Calculated properties

According to PET-OMAD-S (machine-learned potential), PbS [P63/mmc] has a total energy with respect to the NaCl-type structure of 53.97 meV atom⁻¹.